DFT results

ZnReF6 (R-3), O substituting for F, 4.17% O; PBE0 (remark: doubtful: the run may have ended in a false, metastable or unconverged electronic or spin state); calculated widest band gap in the vicinity of the Fermi level 3.065 eV; calculated ε(lowest unoccupied) − ε(highest occupied) 3.065 eV
Sn3Ge2 (Cm), Sb substitutional on Ge (next to 3 Ge and 1 Sn), 1 of 12 replaced; HSE06 (remark: doubtful); ΔE_sub 0.3 eV
In3GaPSb3 (R3m); PBEsol; mean density of states in a window of roughly ±0.4 eV centred on E_F 0.068 states/eV per atom
(1 0 0) Ir5Rh4 surface (I4/mmm), film thickness 4.0 Å; HISS; mean density of states in a window of roughly ±0.2 eV centred on E_F 0.616 states/eV per atom
Na2Nb2Se3Te (Cm); PBEsol; unit cell dimension a 6.182 Å; unit-cell parameter b 3.570 Å; lattice parameter c 15.27 Å; crystal density 5.877 g/cm3; mean nearest-neighbour (NN) spacing 2.708 Å; average distance between Nb and its 6 nearest neighbours 2.653 Å
chalcopyrite AgInS2 (I-42d), As substituting for Ag, 1 in 8; r2SCAN; relative change in volume per atom 0.887 %
SrNi2As2O8 (R-3), neutral vacancy on the O sublattice (4-fold site), supercell size: 52 atoms, reference: pure elements; r²SCAN+rVV10 (remark: doubtful: it includes the strain energy of another functional's geometry); defect formation enthalpy ΔH_f 2.2 eV
ScZrTaO6 (P42nm), (100) surface, 9.6 Å film; PBEsol; ionization energy 7.7 eV